Computed values

Ca1 O4 Sr3 (space group #65)
functional: r²SCAN
hole effective mass along [100]: 1.1 m₀
effective mass of holes in the c direction: 1.2 m₀
b-axis hole mass m$_h$,b: 2.2 m₀

Br6 In2 Mg1 Mn1 (space group #2)
functional: r²SCAN+U+rVV10
absolute value of the nuclear quadrupole coupling constant of manganese: 10.6 MHz
highest NQR transition frequency for Mn: 3.13 MHz
EFG V$_{zz}$ (In): -1.78 ×10²¹ V/m²
EFG asymmetry parameter η at the In site: 0.25
absolute value of the nuclear quadrupole coupling constant of indium: 33.2 MHz
highest NQR transition frequency for In: 5.50 MHz

Al5 Ba1 Pd3 (space group #63)
functional: r²SCAN
L*: 78
colour parameter a*: 9
colour coordinate b*: 12
chroma C*: 15

Au1 La2 Ni1 (space group #31)
functional: r²SCAN
lanthanum 5d density of states at the Fermi energy per eV per lanthanum atom: 1.15
lanthanum 4f density of states at the Fermi energy per eV per lanthanum atom: 0.11
nickel 3d density of states at the Fermi energy per eV per nickel atom: 0.30
gold 5d density of states at the Fermi energy per eV per gold atom: 0.057

Ga1 Li1 Sr1 (space group #139)
functional: r²SCAN
⟨q$_{Bader}$⟩(Li): 0.83 e
⟨q$_{Bader}$⟩(Sr): 1.25 e
⟨q$_{Bader}$⟩(Ga): -2.09 e

Al2 Cu4 Ti1 Zn1 (space group #123)
functional: r²SCAN
optical reflectivity R at 450 nm: 51 %
optical reflectivity R at 550 nm: 54 %
optical reflectivity R at 633 nm: 56 %
optical reflectivity R at 650 nm: 57 %

Nb2 Ta5 Ti1 (space group #139)
functional: r²SCAN
enthalpy of formation: 0.03 eV/atom

VRh5Zn4 (space group P4/mmm)
functional: r²SCAN
mean-field estimate of the ordering temperature: 299 K
θ$_{CW}$: 299 K
total magnon bandwidth W$_{mag}$: 252 meV

Au1 Co1 Pd4 (space group #47)
functional: r²SCAN
minimum Pd–Pd interatomic distance: 2.60 Å
NN Co–Pd separation: 2.71 Å
minimum Au–Au interatomic distance: 2.76 Å

Cr1 Ga1 Mn2 O6 (space group #1)
functional: r²SCAN+U shifted to the HSE06 gap
index of refraction at 33° to the b-axis for a wavelength of 589 nm: 2.32
refractive index at 29° from [001] at a wavelength of 589 nm: 2.58
n (λ = 589 nm, E at 9° to a): 2.72

Ge1 Ir1 Se1 (space group #14)
functional: r²SCAN shifted to the HSE06 gap
calculated E$_{onset}$ − E$_g$: 0.21 eV
optical absorption edge at 10 μm⁻¹ (direct transitions only): 1.86 eV
direct absorption coefficient at 589 nm: 14 per μm
theoretical maximum power conversion efficiency of a 0.5 μm thick solar cell from direct absorption: 24.8 %

BiFe2OsO8 (space group Cmmm)
functional: r²SCAN+U
enthalpy of formation: -1.38 eV/atom